At the HSE06 ΔSCF on r²SCAN+rVV10 geometries level, a surface Hf atom (bonded to 7 O, and to Cl of the adsorbate; 3.6 Å below the adsorbate-free surface's top heavy atom) beside intact adsorbed WCl6 on amorphous HfO2 with 6.7 OH per nm² (coverage 0.84 per nm²) (remark: its lab check passed, but had no case like this; one small patch, and a learned potential made the glass; at best metastable, as a reacted form is lower; a bond of the surface opens; less sure for a transition metal in a compound) shows a Hf 4f7/2 binding energy shift relative to the substrate peak of 0.46 eV.